Within PBEsol on rescaled r2SCAN geometries, an unsupported 1.49-nm-thick nanosheet with (112̄0) faces, made of Al₃Ir (P6₃/mmc, no. 194) (7-atomic-layer-thick film) is found to have a Fermi-level DOS per atom of 0.201 states/(eV atom).

Within r2SCAN on PBEsol geometries, Ti randomly substituted for Mo in molybdenum (Mo) (Im3̄m, no. 229) (25.0 for every 100 atomic sites of the perfect crystal) is found to have a Fermi-level DOS per atom of 0.70 states/(eV atom).

Within r2SCAN, a free-standing 0.92 nm thick (010) film of Ni2Si (Pnma) (5 atomic layers) is found to have a Fermi-level DOS per atom of 0.555 states/(eV atom).

Randomly distributed F interstitials in scandium trialuminide (Al₃Sc) (Pm3̄m, no. 221) (12.0 for every 100 atomic sites of the perfect crystal) was studied in PBEsol (remark: the interstitials may not be on their most stable site; not fully relaxed), where its Fermi-level DOS per atom equals 0.37 states/(eV atom).

A free-standing 1.07 nm diameter [0001] nanowire of Ti (P63/mmc) (24 atoms per repeat) was studied in PBEsol on rescaled r2SCAN geometries (remark: functionals differ widely on its moments), where its Fermi-level DOS per atom equals 1.02 states/(eV atom).

Within r2SCAN, an unsupported 2.94-nm-thick nanosheet with (112̄0) faces, made of tantalum nitride (TaN) (P6̄m2, no. 187) (20-atomic-layer-thick film) (remark: magnetic here, unlike the bulk, perhaps spuriously) is found to have a Fermi-level DOS per atom of 0.116 states/(eV atom).

Within r2SCAN, an unsupported 0.87-nm-thick nanosheet with (0001) faces, made of tantalum disilicide (TaSi₂) (P6₂22, no. 180) (4-atomic-layer-thick film) is found to have a Fermi-level DOS per atom of 0.608 states/(eV atom).

Within PBEsol, disorder due to antisite defects in ruthenium aluminide (RuAl) (Pm3̄m, no. 221) (chemical long-range order 0.51 (1 ordered, 0 random), spin-polarized from a ferromagnetic start) (remark: relaxed without spin) is found to have a Fermi-level DOS per atom of 0.58 states/(eV atom) and an E − E_perfect per atom of 0.255 eV atom⁻¹.

Within PBEsol, Ge randomly substituted for Al in nickel monoaluminide (NiAl) (Pm3̄m, no. 221) (c = 6.1/100 per lattice site, or 12% relative to Al sites only) is found to have a Fermi-level DOS per atom of 0.39 states/(eV atom).

A free-standing 0.68 nm thick (111) film of Pt (Fm-3m) (3 atomic layers, with 7.5 F atoms/nm² adsorbed in an ordered layer on the top face) was studied in RPBE on rescaled PBEsol geometries, where its DOS at E_F per conductor atom equals 1.83 states/(eV atom).

Ga randomly substituted for Al in aluminum (Al) (Fm3̄m, no. 225) (5.8 for every 100 atomic sites of the perfect crystal) was studied in r2SCAN on PBEsol geometries, where its Fermi-level DOS per atom equals 0.38 states/(eV atom).

Within PBEsol + non-self-consistent spin-orbit coupling on rescaled r2SCAN geometries, an unsupported 2.08-nm-thick nanosheet with (0001) faces, made of Pt₂Al₃ (P3̄m1, no. 164) (20 atomic layers, Al termination top and bottom, bulk-truncated d_12(Al–Pt) = 0.97 Å) is found to have a Fermi-level DOS per atom of 0.197 states/(eV atom).

Within r2SCAN, an unsupported 2.23-nm-thick nanosheet with (100) faces, made of tantalum carbide (TaC) (Fm3̄m, no. 225) (10-atomic-layer-thick film) is found to have a Fermi-level DOS per atom of 0.268 states/(eV atom).

An unsupported 0.81-nm-thick nanosheet with (112) faces, made of diplatinum silicide (Pt₂Si) (I4/mmm, no. 139) (4-atomic-layer-thick film) was studied in PBEsol on rescaled r2SCAN geometries, where its Fermi-level DOS per atom equals 0.366 states/(eV atom).

Within r2SCAN on rescaled PBEsol geometries, an unsupported 0.4-nm-thick nanosheet with (111) faces, made of nickel (Ni) (Fm3̄m, no. 225) (2-atomic-layer-thick film) is found to have a Fermi-level DOS per atom of 1.12 states/(eV atom).

An unsupported 0.5-nm-thick nanosheet with (100) faces, made of purple plague (AuAl₂) (Fm3̄m, no. 225) (atomic layers: 3, termination: Al on both faces) was studied in PBEsol on rescaled r2SCAN geometries, where its Fermi-level DOS per atom equals 0.687 states/(eV atom).